Computed values

Calculations on the (010) surface of Cu3Al intermetallic (Pmmn) (terminated by 2 Cu over CuAl) with r²SCAN yield a work function φ of 4.64 eV. Calculations on the (101) surface of Ti2MnCoRh2Ga2 (P-4m2) (ending in half a plane of MnCo over 2 Ga) with r²SCAN yield a work function φ of 3.88 eV. Calculations on the (001) surface of TaSn2 intermetallic (Fddd) (terminated by 2 Sn over Sn) with r²SCAN yield a work function φ of 4.81 eV. With r²SCAN, we obtain for the (0001) surface of PdAuIn2 intermetallic (P-3m1) (terminated by half a layer of Au over In) a work function φ of 4.09 eV. With r²SCAN, we obtain for the (100) surface of Ca4AuSn3 intermetallic (P4/mmm) (terminated by AuSn (out of AuSn3) over 3 Ca (out of 4 Ca) and AuSn3) a work function φ of 3.86 eV. With r²SCAN, we obtain for the (10-1) surface of CrCo3P4 (Pm) (ending in P over P and 2 Co) a work function φ of 5.36 eV. With r²SCAN, we obtain for the (110) surface of Sc2AuGa2 intermetallic (P4/mbm) (terminated by half a layer of Sc over Ga) a work function φ of 3.68 eV. With r²SCAN, we obtain for the (103) surface of V3Mn2Ru (P4/mmm) (ending in V3Mn2Ru over V3Mn2Ru) a work function φ of 4.55 eV. Calculations on the (110) surface of barium ruthenium oxide Ba2Ru3O9 (I23) (terminated by O over O and Ru) with r²SCAN yield a work function φ of 4.91 eV. Calculations on the (111) surface of YV2Al20 intermetallic (Fd-3m) (terminated by Y over 3 Al) with r²SCAN yield a work function φ of 3.93 eV. With r²SCAN, we obtain for the (110) surface of La5Au2 intermetallic (C2/c) (terminated by La over Au) a work function φ of 2.66 eV. Calculations on the (10-11) surface of Zr3Pd4 (R-3) (ending in half a plane of Pd over Pd and Zr) with r²SCAN yield a work function φ of 3.81 eV. With r²SCAN, we obtain for the (100) surface of PrPtAl (Pnma) (ending in Pr over Al) a work function φ of 2.55 eV. With r²SCAN, we obtain for the (100) surface of vanadium rhodium arsenide VRhAs (Pnma) (terminated by V over Rh) a work function φ of 3.94 eV. With r²SCAN, we obtain for the (001) surface of titanium cobalt silicide TiCoSi (Pnma) (terminated by Co over Si) a work function φ of 4.49 eV. Calculations on the (001) surface of Ba2PdGa10 (I4/mmm) (ending in Ba over Ga) with r²SCAN yield a work function φ of 2.07 eV. With r²SCAN, we obtain for the (100) surface of Ho2CdGe2 (P4/mbm) (ending in half a plane of Cd over Ge) a work function φ of 4.08 eV. With r²SCAN, we obtain for the (10-11) surface of Mn3V(PO4)6 (R3) (ending in half a plane of O over O and Mn) a work function φ of 8.34 eV. Calculations on the (110) surface of ScCu4Sn intermetallic (F-43m) (terminated by 2 Cu over ScCu2Sn) with r²SCAN yield a work function φ of 4.06 eV. Calculations on yttrium hexacyanocobaltate(11-20) surface (P6_3/mmc) (terminated by 2 C over 2 N and YCoC2N2) with r²SCAN yield a work function φ of 4.26 eV. Calculations on Y4IrTe2Se(100) surface (P2/m) (terminated by half a layer of TeSe over Y) with r2SCAN+rVV10 yield a work function φ of 4.70 eV. With r²SCAN, we obtain for the (110) surface of scandium magnesium oxide Sc3MgO (Pm-3m) (terminated by ScMgO over 2 Sc) a work function φ of 3.09 eV. With r²SCAN, we obtain for the (110) surface of silver bismuth selenide Ag3BiSe4 (C2/m) (terminated by half a layer of Ag over 2 Se) a work function φ of 5.33 eV. With r²SCAN, we obtain for the (103) surface of CoNi5 intermetallic (P4/mmm) (terminated by CoNi5 over CoNi5) a work function φ of 4.91 eV.